AgCu2Pt (I-4m2) was studied in EAM (force field), where its lowest optical phonon at the zone centre (negative if imaginary) equals 130.3 cm⁻¹. Within SevenNet-l3i5 (machine-learned potential), ordered In0.2Ga0.8Sb (I-4m2) is found to have a lowest optical phonon at the zone centre (negative if imaginary) of 33.40 cm⁻¹. Within PBEsol, Hf3CB2 (I4/mmm) is found to have a lowest optical phonon at the zone centre (negative if imaginary) of 110.0 cm⁻¹, a resistivity from phonons at 300 K (in the basal plane) of 8.245 μΩ cm, a resistivity from phonons at 300 K (along c) of 8.725 μΩ cm, an electron-phonon coupling constant λ of 0.331 and an electrons' mean free path at 300 K of 11.23 nm. Zr3Mo3C4 (C2) was studied in PET-OMAD-S (machine-learned potential), where its lowest optical phonon at the zone centre (negative if imaginary) equals 63.08 cm⁻¹. strontium zirconium trioxide (SrZrO3) (R-3c) was studied in PBEsol, where its lowest optical phonon at the zone centre (negative if imaginary) equals -52.41 cm⁻¹. Within CHGNet 0.3.0 (machine-learned potential), ordered Sn0.125Si0.375Ge0.5 (P3m1) (1.5 GPa) is found to have a lowest optical phonon at the zone centre (negative if imaginary) of 29.82 cm⁻¹. Ca4ZnO5 (I4) ([001], [110] shear strain component = +3.6%) was studied in HISS, where its lowest optical phonon at the zone centre (negative if imaginary) equals 101.0 cm⁻¹. YNiB2 (Amm2) (+2.25% uniaxial strain along [100], other dimensions held) was studied in HSEsol, where its lowest optical phonon at the zone centre (negative if imaginary) equals 137.9 cm⁻¹. Mg2AuZn3 (R-3m) was studied in HSE06, where its lowest optical phonon at the zone centre (negative if imaginary) equals 48.96 cm⁻¹. Within PBEsol, Sb2B3P4As (R3m) (on the lattice of Al2B3P4As) is found to have a lowest optical phonon at the zone centre (negative if imaginary) of -71.61 cm⁻¹. Ag2GaBSSe3 (P1) was studied in r2SCAN, where its lowest optical phonon at the zone centre (negative if imaginary) equals 31.28 cm⁻¹, its mean electronic relative permittivity equals 7.631 and its long-wavelength refractive index (mean over directions) equals 2.763. Within rVV10, HfW4S10 (C2/m) is found to have a lowest optical phonon at the zone centre (negative if imaginary) of 43.96 cm⁻¹.